With HSEsol, we obtain for CaY2Te2Se2 (P2/m) a computed minimum direct band gap of 1.61 eV, a computed band gap in the presence of spin-orbit coupling of 1.36 eV, a volumetric mass density of 4.87 g/cc and a signed distance to the hull of all other phases (positive above) of 24 meV per atom.
With r²SCAN+rVV10, we obtain for C$_7$H$_2$NBr$_3$ (P2$_1$/m) a computed minimum direct band gap of 3.33 eV.